First-principles data

With DFT-PBEsol, we obtain for Be4CdSe5 (P3m1) a mean electron effective mass of 0.36 m_e.